First-principles data

According to DFT (r2SCAN), Cs₈Zn₈Mo₁₂O₄₉ in P1, triclinic has a V/N of 17 Å3/atom.